Task: estimate the r2SCAN+rVV10 result for the (201̄) surface of Pt1 S3 Si1 (space group C2/m).
Answer: surface energy γ 0.2 J/m²

Task: estimate the r2SCAN result for the (120) surface of ε-Bi2O3 (space group Pccn).
Answer: surface energy γ 0.3 J/m²

Q: What does r2SCAN give for the (001) surface of Be2Mn2Al3Rh5Se16 (space group P2/m) (remark: may be polar)?
A: The surface energy γ is 0.7 J/m².

Task: estimate the r2SCAN result for the (101̄1) surface of H1 Mo4 N2 (space group P3̄m1).
Answer: surface energy γ 2.9 J/m²

Task: estimate the r2SCAN result for the (101̄2) surface of S2 Zr3 (space group P6₃/mmc).
Answer: surface energy γ 1.8 J/m²

Task: estimate the r2SCAN result for the (101̄1) surface of Au1 Cu2 Se4 V1 (space group P3₁) (remark: may be polar).
Answer: surface energy γ 0.5 J/m²

Q: What does r2SCAN+rVV10 give for the (101) surface of trifluorosulfonium tetrafluoroborate ((SF₃)(BF₄)) (space group P4̄)?
A: The surface energy γ is 0.1 J/m².

Task: estimate the PBEsol result for the (110) surface of Ni1 Re3 (space group Pm3̄m) (without spin polarization).
Answer: surface energy γ 3.5 J/m²

Task: estimate the r2SCAN result for the (203̄) surface of Li2 O10 Sr4 (space group C2/m).
Answer: surface energy γ 0.3 J/m²

Q: What does r2SCAN give for the (331) surface of Ni2BeAl (space group Fm-3m) (no spin)?
A: The surface energy γ is 2.2 J/m².

Q: What does r2SCAN give for the (100) surface of Lu1 Pd6 Zr1 (space group Fm3̄m)?
A: The surface energy γ is 2.0 J/m².

Q: What does r2SCAN give for the (311) surface of ZrB12 (space group Fm-3m)?
A: The surface energy γ is 2.9 J/m².